Simulation summary

PBE predicts that Mn₃IrPd₂ (P2/m) has a crystal density of 11.09 g cm⁻³, a decomposition energy (negative if stable) of 35 meV per atom, a cohesive energy of the solid of 4.68 eV atom⁻¹ and a D(EF) of 0.55 per eV per atom.
r²SCAN+rVV10 predicts that Cs₂ScBr₅ (P4/mmm) has a net spin moment of 0.0 μ_B/atom.